DFT results

Ca2MgPd (space group P4/mmm)
functional: r2SCAN
absorption cross section per unit volume of a small sphere in water from 400 to 700 nm: 43 μm²/μm³
absorption cross section per unit volume of a small sphere in water from 700 to 1350 nm: 3.6 μm²/μm³

Sc2Pd4GeSi (space group Amm2)
functional: r2SCAN
absorption cross section per unit volume of a small sphere in water from 400 to 700 nm: 16 μm²/μm³
absorption cross section per unit volume of a small sphere in water from 700 to 1350 nm: 5.7 μm²/μm³

CaP5 (space group P21/m)
functional: r2SCAN
absorption cross section per unit volume of a small sphere in water from 400 to 700 nm: 8.3 μm²/μm³
absorption cross section per unit volume of a small sphere in water from 700 to 1350 nm: 4.0 μm²/μm³

Nb3NiRu2 (space group Cmmm)
functional: r2SCAN
absorption cross section per unit volume of a small sphere in water from 400 to 700 nm: 8.3 μm²/μm³
absorption cross section per unit volume of a small sphere in water from 700 to 1350 nm: 3.5 μm²/μm³

CdIn4Sb4S (space group R3m)
functional: r²SCAN+rVV10
absorption cross section per unit volume of a small sphere in water from 400 to 700 nm: 8.5 μm²/μm³
absorption cross section per unit volume of a small sphere in water from 700 to 1350 nm: 1.4 μm²/μm³

Sc5NiPd2 (space group Pbam)
functional: r2SCAN
absorption cross section per unit volume of a small sphere in water from 400 to 700 nm: 19 μm²/μm³
absorption cross section per unit volume of a small sphere in water from 700 to 1350 nm: 6.1 μm²/μm³

Pd4Te3Se2 (space group C2/m)
functional: r2SCAN
absorption cross section per unit volume of a small sphere in water from 400 to 700 nm: 21 μm²/μm³
absorption cross section per unit volume of a small sphere in water from 700 to 1350 nm: 2.8 μm²/μm³

C14 Laves phase TmRe2
functional: r2SCAN
absorption cross section per unit volume of a small sphere in water from 400 to 700 nm: 13 μm²/μm³
absorption cross section per unit volume of a small sphere in water from 700 to 1350 nm: 3.4 μm²/μm³

La2PtSe (space group P63/mmc)
functional: r²SCAN+rVV10
absorption cross section per unit volume of a small sphere in water from 400 to 700 nm: 12 μm²/μm³
absorption cross section per unit volume of a small sphere in water from 700 to 1350 nm: 13 μm²/μm³

Hf3ZrCo2 (space group Pmc21)
functional: r2SCAN
absorption cross section per unit volume of a small sphere in water from 400 to 700 nm: 10 μm²/μm³
absorption cross section per unit volume of a small sphere in water from 700 to 1350 nm: 4.3 μm²/μm³

Mn2CoB2 (space group P4/mbm)
functional: r2SCAN
absorption cross section per unit volume of a small sphere in water from 400 to 700 nm: 13 μm²/μm³
absorption cross section per unit volume of a small sphere in water from 700 to 1350 nm: 5.0 μm²/μm³

Sr2Cu3Ga (space group Fmmm)
functional: r2SCAN
absorption cross section per unit volume of a small sphere in water from 400 to 700 nm: 29 μm²/μm³
absorption cross section per unit volume of a small sphere in water from 700 to 1350 nm: 6.4 μm²/μm³